Within optPBE-vdW, Zn₆HfO₈ (zinc hafnium oxide) (space group Fm-3m, cubic) is found to have a calculated band gap of 1.11 eV.
SrCa₂Al₂As₄ (strontium calcium aluminum arsenide) (space group C2/m, monoclinic) was studied in GGA-PBEsol (remark: without LO-TO splitting), where its top optical phonon equals 370 cm-1.
Within MACE-MPA-0 (machine-learned potential), YMo2Al4 (space group I4/mmm) is found to have a bulk modulus of 128 GPa.
Within HSE, ScTa2Zn6 (space group P6/mmm) is found to have a density of states within about 0.2 eV of the Fermi level of 0.422 states/eV per atom.
PbZnSe₂ (lead zinc selenide) (space group Pmn2₁, orthorhombic) was studied in GGA-PBEsol, where its bulk modulus equals 26 GPa.
Within PET-MAD-S 1.6 (machine-learned potential), Cd₃Hg₃Se₅Te (space group P3m1, trigonal) is found to have an energy of formation of -0.49 eV/atom.
Mg2BiSbO6 (space group R-3) was studied in PBEsol+U+D3(BJ), where its volume equals 12.4 Å³/atom.
Within mBEEF, Al₃BP₃As (space group Pmm2, orthorhombic) (-0.75% isotropic strain within the (001) plane) is found to have an energy relative to the unstrained cell of 1.163 meV/atom and a mean in-plane stress, positive in tension of -1.292 GPa.
Within r²SCAN+D3(BJ), Hf2TiTe6 (space group P-3m1) is found to have an energy of formation of -0.92 eV/atom.
MoTlOCl₄ (space group C2, monoclinic) (-0.75% isotropic strain within the (100) plane) was studied in optB86b-vdW+U, where its largest spin moment on one atom equals 0.932 μB.
Within GGA-PBEsol, AgTeO (space group P1, triclinic) (-1% isotropic strain within the (001) plane) is found to have a volume of 19.2 Å³/atom.
Within HSE, SrCaIr₂Si₂ (strontium calcium iridium silicide) (space group P4mm, tetragonal) is found to have a bulk modulus of 51 GPa.